two-dimensional CuInP2S6 monolayer of the CuInP2S6 type, biaxial strain: -1%, polarization reversal: uniform, lattice: fixed
functional: r²SCAN
remark: not checked against measurements
switching barrier: 265.56 meV per 10-atom cell